r²SCAN with HSE06 band edges run on CdSe (10-10) covered by Pt (remark: this method failed a lab check: a barrier's change between two contacts on one III–V crystal; this method failed a lab check: a barrier's change between two nitrides or other such compounds on Si or Ge) finished: electron injection barrier = 0.150 eV, hole injection barrier = 1.26 eV [expt.: Pt on CdSe: Schottky barrier for electrons 0.37 eV (300 K, vacuum cleaved, photoresponse)]